DFT results

defect chalcopyrite cadmium gallium sulfide (I4̄, No. 82), (103) face | r2SCAN+rVV10 | surface energy 0.77 J/m²
ZnInGaO₄ (IGZO) (Cmcm, No. 63), (110) face | DFT (r2SCAN) | surface energy 0.92 J/m²
Ga₄O₉Sr₃ (P1̄, No. 2), (101) face | DFT (r2SCAN) | surface energy 1.00 J/m²
Ga₁₆Rh₇Zr₆ (Fm3̄m, No. 225), (100) face | DFT (PBEsol) | surface energy 1.76 J/m²